Simulation summary

Compound, System, Functional, Remark, Result
amorphous InGaZnO4 of low density (5.53 g/cm³), "O atom (bonded to 1 In and 2 Ga at 1.83 to 2.16 Å), defect-free, quenched sample 4", r2SCAN, such values missed their lab check; a learned potential made the glass, ¹⁷O quadrupole coupling constant (C_Q) 3.84 MHz; EFG tensor asymmetry 0.85
a-InGaZnO (In:Ga:Zn = 1:3:2), "O atom (bonded to 1 Ga and 2 Zn; 3.82 Å from the defect) at an O vacancy holding one H (charge +1; as H on metal; the missing O was bonded to 1 In, 1 Ga and 2 Zn; nearest metals Ga at 1.7 Å, Zn at 2.1 Å, Zn at 2.3 Å, In at 2.8 Å and Ga at 3.5 Å)", LAK on r2SCAN geometries, such values missed their lab check; a learned potential made the glass, ¹⁷O quadrupole coupling constant (C_Q) 4.61 MHz
a-InGaZnO (In:Ga:Zn = 2:1:1), "O atom (bonded to 3 In and 1 Zn; 2.66 Å from the defect) at an O vacancy (charge +2; the missing O was bonded to 2 In and 1 Zn; nearest metals In at 2.2 Å, Zn at 2.4 Å, In at 2.4 Å, In at 3.1 Å and Zn at 3.2 Å)", HSE06 on r2SCAN geometries, such values missed their lab check; a learned potential made the glass, ¹⁷O quadrupole coupling constant (C_Q) -3.19 MHz